Computed values

formula & case & theory & remark & log10 of the forward reaction rate per site in s⁻¹ at unit coverages and 200 °C & log10 of the forward reaction rate per site in s⁻¹ at unit coverages and 300 °C & log10 of the forward reaction rate per site in s⁻¹ at unit coverages and 400 °C \\
\hline
reaction Ir(MeCp)(chd)* + O* → Ir(cyclo[CH2CHCHCHCHCH])(MeCp)* + OH* on Ir(111) precovered with 5.0 O per nm² & 1.61 nm² cell, chd: 1,3-cyclohexadiene & harmonic transition-state theory on r²SCAN+rVV10//rev-vdW-DF2 & the same calculation in rev-vdW-DF2 missed its lab check on clean surfaces' barriers; may be too fast, as any rise to the separated fragments isn't counted & 0.5 & 2.8 & 4.4 \\